First-principles data

tantalum niobium oxide (TaNbO₅) (space group P1), P1 order with 67% unlike pairs / SevenNet-l3i5 (machine-learned potential) (remark: doubtful: the cells may differ in a second way, such as a distortion that only some of them made, so their differences needn't come from the stated change) / V/N 14.4 Å³/atom